Calculated properties

DD-r²SCAN predicts that a pair made of a substitutional Y impurity at the Hf site and a substitutional N impurity at the O site in hafnium zirconium oxide HfZrO4 (No. 7) (ordered phase of the alloy, minimum-energy defect configuration at each q) (remark: the supercell may bias an open shell's anisotropy; not checked against measurements) has a biaxial strain coefficient of the formation energy ((001) plane, tensile strain positive) in charge state +3, Fermi energy at the valence-band maximum of -273 meV/% and a strain derivative of the defect formation energy under uniaxial tension along [100], charge state +3, Fermi level at the VBM of -132 meV/%.

CCSD(T)//ωB97X-D3(BJ) gives the gas-phase dissociative electron attachment e⁻ + FeCp(NH2) → Fe(NH2)⁻ + Cp (remark: not checked against measurements) a thermochemical onset at 0 K of 2.85 eV.

harmonic transition-state theory on r²SCAN+rVV10//rev-vdW-DF2 predicts that the Si2H6* → SiH3SiH2* + H* step on Si-terminated NbSi2(10-12) at a CH3 precoverage of 7.8 nm⁻² (1.53 nm² of surface per periodic cell) (remark: the same calculation in rev-vdW-DF2 missed its lab check on clean surfaces' barriers; the surface itself rearranges; the layer rearranges into a higher form than its reference, and a lower one may exist; may include a further rebuilding of the surface; only an estimate, as no saddle converged) has a log10 of the reverse rate coefficient in s⁻¹ per surface site at 300 °C, for unit coverages of the reacting species of 5.6.

PBEsol predicts that InP (P63mc) (wurtzite structure, in tension along [2-1-10], other stresses relaxed) has a true tensile stress at 15% strain of 8.93 GPa, a true tensile stress at 17.5% strain of 9.55 GPa, a true tensile stress at 20% strain of 9.97 GPa, a true tensile stress at 22.5% strain of 10.1 GPa and a true tensile stress at 23.8% strain of 10.0 GPa.

harmonic transition-state theory on optB88-vdW//rev-vdW-DF2 predicts that the reaction Al(C2H5)3Cl* + ZrCp2Cl* → Zr(C2H5)Cp2Cl* + Al(C2H5)2Cl* on Al-terminated D023-ZrAl3(110) (remark: the same calculation in rev-vdW-DF2 missed its lab check on barriers; the path's real top is probably higher; only an estimate, as no saddle converged) has a log10 of the forward reaction rate per site in s⁻¹ at unit coverages and 200 °C of 0.8, a log10 of the forward reaction rate per site in s⁻¹ at unit coverages and 300 °C of 2.9, a log10 of the forward reaction rate per site in s⁻¹ at unit coverages and 400 °C of 4.3 and a log10 of the reverse rate coefficient in s⁻¹ per surface site at 300 °C, for unit coverages of the reacting species of 4.9.

r²SCAN molecular dynamics predicts that one impact of a neutral 25 eV Ar atom on Si(100)-(2×1) with one OH and one H on each dimer, all OH on the same side of the dimer row (normally incident, aim offset 0.1 Å from the highest Si atom, line passing H (2.0 Å above the top) at 0.97 Å and O (1.5 Å above the top) at 0.73 Å, slab 0 K, depth origin at the host's highest atom, increasing downward, negative above) (remark: the total energy wasn't well conserved; one trajectory, not a mean) has a slab KE at t = 1.2 fs of 0.00 eV, a slab KE at t = 7.1 fs of 0.00 eV, a slab KE at t = 13 fs of 0.07 eV, a slab KE at t = 20.3 fs of 2.98 eV, a slab KE at t = 21.4 fs of 4.09 eV and a slab KE at t = 29.2 fs of 13.28 eV.

r²SCAN gives an O atom (neighbours Zn at 1.89 Å (which has 4 O), Zn at 2.01 Å (4 O), Zn at 2.02 Å (4 O), In at 2.31 Å (5 O); 3.3 Å from the defect) at an O vacancy (charge +2; the missing O was bonded to 2 In and 2 Zn; nearest metals In at 2.1 Å, Zn at 2.4 Å, In at 2.5 Å, Zn at 2.7 Å and Zn at 2.9 Å) in amorphous In-Ga-Zn-O (In:Ga:Zn = 5:1:3) (remark: such values missed their lab check; a learned potential made the glass; includes a lasting rearrangement of the glass) a ¹⁷O NMR quadrupolar coupling parameter C_Q of 4.26 MHz and an EFG asymmetry parameter η of 0.64.

ωB97M-V/C-PCM//B3LYP-D4 predicts that Si-O hydrolysis aided by F⁻ (aqueous, SiO2 modeled as the cluster Si(OSiH3)3-OH) (3 added explicit waters, c(etchant) = 1 mol/L, along the associative path) (remark: this method missed its lab check) has a G(reactant complex) − G(separated reactants) at 25 °C of 17.3 kJ/mol, a ΔG(separated reactants → TS1) for Si-O formation with 2 H transfers at 25 °C of 68.0 kJ/mol, a free-energy difference at 25 °C (first intermediate, an adduct, minus separated reactants) of 49.4 kJ/mol, a G_rel of the 2nd TS (2 H transfers, T = 25 °C, zero at isolated reactants) of 63.0 kJ/mol, a relative free energy at 25 °C of the adduct formed as the second intermediate, with the sum of the isolated reactants set to zero of 51.8 kJ/mol and a ΔG‡ for Si-O bond cleavage via TS3 measured from the separated reactants at 25 °C of 53.2 kJ/mol.

PBEsol predicts that oxygen interstitial at an edge dislocation with Burgers vector b = 1/2⟨110⟩ in cubic Ag (No. 225) (1/2⟨110⟩(111) slip system, dislocation line along ⟨112⟩, one defect every 9.9 Å along the dislocation) has a nearest-neighbor distance of O in the bulk of 2.21 Å and a Löwdin charge of O in the bulk of -1.02 e.

RPBE at r²SCAN's lattice gives a pair made of a H interstitial defect and a missing Sr atom in antiferrodistortive TiSrO3 (charge -1, Cs symmetry, local vibrational mode: the 2nd highest of 2, a bend or wag of H across its bond to O) (remark: the perfect host has unstable modes in r2SCAN) a ν_harm of 863 1/cm.

rev-vdW-DF2//r²SCAN+rVV10 predicts that the ligand transfer F* + PCl3 → Cl* + PFCl2, which hands Cl to a top Hf atom (originally bonded to 5 F and 3 O) on fluorinated monoclinic HfO2(-111), with 18.3 F per nm² (1.31 nm² cell) (remark: r2SCAN+rVV10 missed its lab check on barriers; a lower path may exist; the starting site has a lower form; the surface is metastable, as it has a lower form) has an energy barrier from the adsorbed state of 1.33 eV, a TS energy relative to separated reactants of 0.99 eV and a transition-state energy relative to the adsorbed products of 0.64 eV.

r²SCAN ΔSCF on r²SCAN+rVV10 geometries predicts that an N atom (bonded to 2 C and Zr, and to Ir of the surface; one of 2 alike) of intact adsorbed Zr(NEtMe)4 on bare Ir(111) (coverage 0.63 per nm²) (remark: its lab check passed, but had no case like this) has a N 1s BE (vs. EF, one-point calibration to experiment) of 397.81 eV.

PBEsol gives the band of the O-H stretch of OH bonded to Si (one mode per cell) at the reacting site after the step Ge-O-H* + HfCl4 → Ge-O-HfCl3* + HCl (earlier: GeCl4 binds at O-H and loses Cl as HCl, then H2O replaces the grafted group's Cl with OH, releasing HCl (three times)) on SiO2(101) (α-cristobalite, 4.9 single silanols/nm²) (cell covering 1.6 square nanometres) (remark: the product may have lower forms) a mean bond length ⟨r⟩ of the stretching bonds of 0.976 Å.

HSE06 predicts that a substitutional Ir impurity at the Ti site in rhombohedral TiBaO3 (No. 160) has a nearest-neighbour Ir–O distance, charge state +4 of 1.83 Å, a displacement of Ir from the lattice site in charge state +4 of 0.18 Å, a nearest-neighbour Ir–O distance, charge state +3 of 1.86 Å, a displacement of Ir from the lattice site in charge state +3 of 0.19 Å, a nearest-neighbour Ir–O distance, charge state +2 of 1.90 Å and a displacement of Ir from the lattice site in charge state +2 of 0.20 Å.

HSE06 predicts that a pair made of a substitutional Y impurity at the Ti site and a substitutional F impurity at the O site in anatase (TiO2) (charge +1, spin 1/2, about C2v symmetry, nucleus: F with 2 Ti at 2.16 to 2.18 Å and 1 Y at 2.22 Å, part of the defect, 4.55 Å from the atom with the most spin) (remark: a lower, rearranged state exists; in a test radical the isotropic part was over 25% off the all-electron value) has an a_iso(¹⁹F) of -3.70 MHz and an anisotropic ¹⁹F hyperfine constant b (A∥ = a + 2b) of -0.10 MHz.

PBEsol ΔSCF on r²SCAN+rVV10 geometries predicts that a C atom (in a molecule with no bond to the surface; bonded to 3 H and C) of intact adsorbed BuNH2 on α-Al2O3 (0001) (hydroxylated, bridging OH: 15.3 nm⁻²) (θ = 0.73 nm⁻²) (remark: not checked against measurements) has a core-level C 1s binding-energy shift (relative to C bonded to 3 H and C in gaseous BuNH2) of -0.88 eV.

r²SCAN+rVV10 predicts that the band of the antisymmetric C-H stretch of CH2 bonded to C and three Mo (one mode per cell) at the reacting site before the step Et* + H* → C2H6 (earlier: C2H6 dissociates at a bond to H) on pristine Mo(110) slab (cell covering 1.1 square nanometres) (remark: not checked against measurements) has an infrared intensity per cell for polarization perpendicular to the surface of 0.0 km/mol.

PW6B95-D3(BJ)//ωB97X-D3(BJ) gives the bimolecular gas-phase exchange HfHI3 + SiH4 → HfH2I2 + SiH3I (remark: not checked against measurements) a ΔrH(298 K) of 126.3 kJ/mol.

DD-PBE0 on HSE06 geometries gives a pair made of a substitutional Ge impurity at the Al site and a substitutional C impurity at the N site in wurtzite AlN (No. 186) (charge +1, spin 1/2, about Cs symmetry, nucleus: C with 1 Ge at 1.89 Å and 3 Al at 1.97 to 2.10 Å, part of the defect and with the most spin) an A_iso(¹³C) of 26.9 MHz, an axial component b of the carbon-13 hyperfine tensor (A∥ = a + 2b) of 55.6 MHz and a Voronoi spin population of the atom of 0.611 electrons.

DD-PBE0 on HSE06 geometries gives a substitutional Sn impurity at the Hf site in zircon-type HfSiO4 (charge -1, spin 1/2, about D2d symmetry, nucleus: Hf with 8 O at 2.08 to 2.27 Å, 6.59 Å from the atom with the most spin, mean of 4 alike) (remark: this charge is never the stable one) a Voronoi spin population of the atom of 0.001 electrons.

HSE06 + a hydrogenic model with r²SCAN's band mass gives a substitutional As impurity at the Sn site in ordered inverse spinel SnZn2O4 (No. 91) (remark: the host's gap may be too narrow; this method missed its lab check) a (0/+1) level relative to the valence band maximum of 3.28 eV and a (0/+1) level's depth below the conduction band minimum of 0.03 eV.

r²SCAN ΔSCF on r²SCAN+rVV10 geometries predicts that an O atom (bonded to Mo, and to La of the surface) of intact adsorbed MoO2Cl2 on hydroxyl-covered hexagonal La2O3(0001) bearing 10.0 OH groups per square nanometer (θ = 0.83 nm⁻²) (remark: its lab check passed, but had no case like this; one of several forms of this termination; the surface is metastable, as it has a lower form; partly dissociated, with a bond stretched by over 18%; the substrate's O line converged slowly; a bond of the surface opens) has an initial-state contribution to the O 1s core-level shift relative to the substrate peak of 2.05 eV.

r²SCAN gives an O atom (bonded to 3 In and 1 Ga; 3.08 Å from the defect) at interstitial H (charge -1; as H on metal; nearest metals In at 1.8 Å, In at 2.3 Å, Ga at 2.4 Å, Ga at 2.6 Å and Ga at 2.9 Å) in a-InGaO (In:Ga = 3:1) (remark: such values missed their lab check; a learned potential made the glass; it may ionize in a larger cell; usually not the lowest form at this charge) a ¹⁷O NMR quadrupolar coupling parameter C_Q of -2.35 MHz and an EFG asymmetry parameter η of 0.61.

rev-vdW-DF2 gives the reaction 4/3 ScSi(s) + SiCl4(g) → 4/3 ScCl3(s) + 7/3 Si(s) (remark: not checked against measurements) an E_elec(products) − E_elec(reactants) of -3.74 eV, a reaction Gibbs energy at 200 °C with all gaseous species at partial pressures of 1 bar of -2.86 eV, a reaction Gibbs energy at 300 °C with all gaseous species at partial pressures of 1 bar of -2.69 eV and a reaction Gibbs energy at 400 °C with all gaseous species at partial pressures of 1 bar of -2.53 eV.